Computed values

With PBEsol, we obtain for the (100) surface of PdAg5 (space group Cmmm) (4.0 Å film) (remark: doubtful) a density of states within about 0.2 eV of the Fermi energy of 0.316 states/eV per atom.
Calculations on the orthorhombic TiCoAl(100) surface (space group No. 63) (t_film = 7.7 Å) with MS-PBEl yield a density of states within about 0.2 eV of the Fermi energy of 0.529 states/eV per atom.
With PBEsol, we obtain for the monoclinic Ba3Sr(100) surface (space group No. 12) (t_film = 12.2 Å) a density of states within about 0.2 eV of the Fermi energy of 1.646 states/eV per atom.
With HSE06, we obtain for the orthorhombic RuIrCo3(010) surface (space group No. 44) (t_film = 5.3 Å) a density of states within about 0.2 eV of the Fermi energy of 0.351 states/eV per atom, a spin polarization ratio near the Fermi energy of -12.27 % and a largest local spin magnetic moment μ_spin of 2.205 μB.